Q: What does OFR2 give for NiSeS [R-3m, rhombohedral]?
A: The electronic density of states near the Fermi level (within about 0.2 eV) is 0.455 states/eV per atom.

Task: estimate the PBEsol result for the (100) surface of Ag4ZnIn2 [C2/m] (11.6 Å film) (remark: doubtful).
Answer: electronic density of states near the Fermi level (within about 0.2 eV) 0.396 states/eV per atom

Task: estimate the r²SCAN result for a (110)-oriented surface of Mo-Ru-Ni compound MoRu2Ni2 [I4mm, tetragonal] (5.5 Å thick film).
Answer: electronic density of states near the Fermi level (within about 0.2 eV) 1.208 states/eV per atom

Q: What does MS-B86bl give for L12 YbAl3?
A: The electronic density of states near the Fermi level (within about 0.2 eV) is 0.267 states/eV per atom and the average vF is 10.15 10⁵ m/s.

Q: What does HSE06 give for a (11-20)-oriented surface of Mo-Ru-Co compound MoRu4Co [P-6m2, hexagonal] (6.7 Å thick film)?
A: The electronic density of states near the Fermi level (within about 0.2 eV) is 0.613 states/eV per atom, the degree of spin polarisation around EF is -2.57 % and the highest spin magnetic moment among all atomic sites is 2.295 Bohr magnetons.

Task: estimate the r2SCAN+rVV10 result for yttrium nickel silicide (Y3Ni2Si2) [Immm, orthorhombic].
Answer: electronic density of states near the Fermi level (within about 0.2 eV) 0.683 states/eV per atom

Task: estimate the PBEsol result for a (11-20)-oriented surface of molybdenum manganese gallium carbide (Mo3MnGa2C2) [P3m1, trigonal] (7.5 Å thick film).
Answer: electronic density of states near the Fermi level (within about 0.2 eV) 0.654 states/eV per atom, degree of spin polarisation around EF -11.28 % and highest spin magnetic moment among all atomic sites 2.432 Bohr magnetons

Q: What does r²SCAN give for a (10-10)-oriented surface of Nb-Mo-Co compound NbMoCo4 [P-3m1, trigonal] (12.1 Å thick film)?
A: The electronic density of states near the Fermi level (within about 0.2 eV) is 1.185 states/eV per atom, the degree of spin polarisation around EF is -23.63 % and the highest spin magnetic moment among all atomic sites is 1.741 Bohr magnetons.

Q: What does HSEsol give for a (100)-oriented surface of Pd8SbP2 [C2/m, monoclinic] (7.1 Å thick film)?
A: The electronic density of states near the Fermi level (within about 0.2 eV) is 0.359 states/eV per atom.

Q: What does PBEsol give for a (010)-oriented surface of Y-Ni-Zn compound YNiZn3 [P2_1/m, monoclinic] (6.0 Å thick film)?
A: The electronic density of states near the Fermi level (within about 0.2 eV) is 0.566 states/eV per atom.

Task: estimate the PBEsol result for niobium titanium carbide (Nb2Ti3C5) [C2/m, monoclinic].
Answer: electronic density of states near the Fermi level (within about 0.2 eV) 0.286 states/eV per atom

Q: What does r2SCAN+SOC give for a (110)-oriented surface of hafnium tantalum tungsten carbide (HfTa3WC5) [I4mm, tetragonal] (8.9 Å thick film)?
A: The electronic density of states near the Fermi level (within about 0.2 eV) is 0.318 states/eV per atom.